According to DFT (r2SCAN), AuPd3 (Cmmm, orthorhombic) has a density of states N(E) averaged over approximately E_F ± 0.2 eV of 1.407 states/eV per atom and an avg. Fermi velocity v_F of 2.767 10⁵ m/s.

According to SG4, ZnY2Pd3 (P4/mmm) (-1% biaxial strain in the (001) plane) (remark: doubtful: the k-mesh, or the interpolation on it, may be too coarse) has a density of states N(E) averaged over approximately E_F ± 0.2 eV of 0.507 states/eV per atom, a strain energy per atom of 2.173 meV per atom and a direction-averaged in-plane stress σ_ip (positive for tension) of -1.026 GPa.